P at the Σ3 (110) twist grain boundary in bcc Mo, 1.19 solute atoms per nm² by DFT (PBEsol) (remark: the same calculation in r2SCAN missed its lab check) => segregation energy from its most stable site in bulk Mo (negative if bound) (most stable site) -0.38 eV